Simulation summary

| formula | space group | system | functional | remark | result |
|---|---|---|---|---|---|
| ErBi2O4Cl | P4/mmm, #123 | chlorine vacancy defect (Vac_Cl), in the growth that favours it most | r²SCAN with HSE06 band edges | - | formation energy at the VBM for charge state +1 -1.91 eV; formation energy at the VBM for charge state 0 0.54 eV |
| ordered Ga0.125Al0.875N | Cm, #8 | magnesium dopant on an aluminum site (Mg_Al), site 2a at 0.09 0 0.67 | HSE06 | further charges may be stable | full width at half maximum of the emission band at 300 K for electron capture at charge 0 0.56 eV |
| NbPd2Se3 (niobium palladium selenide) | P21/m, #11 | - | r²SCAN+rVV10 | - | layer-to-layer distance in the crystal 6.20 Å; shortest distance between atoms in adjacent layers 3.38 Å |
| La2MoO5 (lanthanum molybdenum oxide) | I4/m, #87 | (101) slab, top layer O, then LaO, from the bulk band edges | HSE06 | - | E_vac − E_CBM 3.13 eV |
| SrAgBiSe3 | P21/m | (001) surface, ending in Se over BiSe | r²SCAN+rVV10 | - | outward displacement of the outermost Se atoms relative to the slab centre -0.01 Å |
| orthorhombic YTiO3 | - | Ti and Y on each other's sites, charge: 0 | r²SCAN+U | - | formation energy of a close antisite pair 2.02 eV |
| brannerite-type CuV2O6 (110) | C2/m, #12 | top layer O, then O and V, from the bulk band edges | HSE06 | - | E_vac − E_CBM 5.10 eV |
| HgS0.5Te0.5 | P3221 | random alloy | r²SCAN+rVV10 | - | alloy mixing energy E_mix 27.2 meV per atom; regular-solution interaction parameter 0.217 eV per shared site; density 8.40 g/cc; excess volume relative to Vegard's law 2.0 % |